Computed values

[PBEsol] cubic boron monophosphide, interstitial Cl, defect charge of +1 (remark: from a small supercell, whose images affect the defect strongly): shortest Cl–B interatomic distance = 1.75 Å, k_stretch(Cl–B) for the nearest B = 17.4 eV/Å², shortest Cl–P interatomic distance = 1.95 Å, k_stretch(Cl–P) for the nearest P = 19.7 eV/Å², d(Cl–B) for the 2nd closest B atom = 2.32 Å, Cl–B stretching force constant for the 2nd nearest B atom = 4.3 eV/Å²
[r2SCAN+rVV10] ferroelectric Pca2_1 ZrO₂(111) film sandwiched between Ru(0001) electrodes under short-circuit conditions, 6 cation planes thick, hcp Ru strained to fit the film, abrupt single-domain model, polarization counted from cubic fluorite, with 1 O added for each outermost cation at its top interface, polarized toward the top interface (remark: not checked against measurements): Pz(film center)/Pz(bulk) = 118 %
[r2SCAN+rVV10 on rescaled rev-vdW-DF2 geometries] Mo₃Si(110) slab with one Sc atom substituted at the Mo site 4.1 Å below its Si-terminated surface (remark: the same calculation in rev-vdW-DF2 missed its lab check on pure metals): energy to replace one molybdenum atom with scandium using the elemental solids as reservoirs = 0.01 eV
[rev-vdW-DF2] adsorbed 2-atom Ru cluster on hydroxylated monoclinic-phase HfO₂(-111) carrying 2.3 terminal and 2.3 bridging OH per nm², adsorbed without reacting with the surface (remark: the same calculation in r2SCAN+rVV10 missed its lab check; rests on an intact structure that is metastable against reacting with the surface): heaped or upright minus flat-lying energy difference = 0.84 eV